Calculated properties

Compound; System; Method; Remark; Result
thermal ALD of TiSi2 on Si/Ti-terminated C54-TiSi2(131) (axes a < b < c) from Ti(N(CH3)2)2Cl2, then SiH4; doses: 10 Pa for 2 s then 100 Pa for 10 s, with 5 s purges; a mean-field microkinetic model on optB88-vdW//rev-vdW-DF2 (worse than guessing on published processes); "this model missed its lab check; growth from the precursor alone may be false; the model has no sink for the precursor's carbon, so any that stays limits growth; saturation is unsure, as dense layers rebuild the surface; no growth of TiSi2, with solid SiC favoured; that may be false, as this functional puts deposition too far uphill; not yet steady"; "net Si growth per cycle (400 °C) 0.24 atoms/nm²; net Ti growth per cycle (400 °C) 0.12 atoms/nm²"
ZrBr4-then-SiH2Cl2 thermal ALD process for ZrSi2 on Si-terminated ZrSi2(021) (axes c < a < b); doses: 10 Pa for 2 s then 100 Pa for 10 s, with 5 s purges; a mean-field microkinetic model on optB88-vdW//rev-vdW-DF2 (worse than guessing on published processes); "this model missed its lab check; some by-products' volatility is assumed; no growth of ZrSi2; that may be false, as this functional puts deposition too far uphill"; "net Si growth per cycle (300 °C) 0.00 atoms/nm²; net Zr growth per cycle (300 °C) 0.00 atoms/nm²; net Si growth per cycle (400 °C) 0.0087 atoms/nm²; net Zr growth per cycle (400 °C) 0.00 atoms/nm²"
thermal ALD of Ti5Si3 on Si/Ti-terminated Ti5Si3(0001) from TiCl4, then SiH3N(CH3)2; doses: 10 Pa for 2 s then 100 Pa for 10 s, with 5 s purges; a mean-field microkinetic model on RPBE//rev-vdW-DF2 (worse than guessing on published processes); "this model missed its lab check; some by-products' volatility is assumed; no growth of Ti5Si3; that may be false, as this functional puts deposition too far uphill"; "net Si growth per cycle (100 °C) 0.00 atoms/nm²; net Ti growth per cycle (100 °C) 0.00 atoms/nm²; net Si growth per cycle (200 °C) -0.021 atoms/nm²; net Ti growth per cycle (200 °C) -0.035 atoms/nm²; net Si growth per cycle (300 °C) 0.00 atoms/nm²; net Ti growth per cycle (300 °C) 0.00 atoms/nm²"
thermal ALD of TiSi onto the Si-terminated TiSi(210) substrate (b < c < a axis convention) with an Ti(N(CH3)2)4 → SiCl4 → H2 cycle; doses: 10 Pa for 2 s then 100 Pa for 10 s then 100 Pa for 10 s, with 5 s purges; a mean-field microkinetic model on rev-vdW-DF2 (worse than guessing on published processes); "this model missed its lab check; growth from the precursor alone may be false; the model has no sink for the precursor's carbon, so any that stays limits growth; whether it grows is reversed if a metal atom can join or leave the film with one halogen; saturation is unsure, as dense layers rebuild the surface; self-limited growth; the deposit may be partly another silicide or the metal; growth that counts as self-limited may still rise with the dose"; "net Si growth per cycle (400 °C) 1.8 atoms/nm²; net Ti growth per cycle (400 °C) 2.2 atoms/nm²"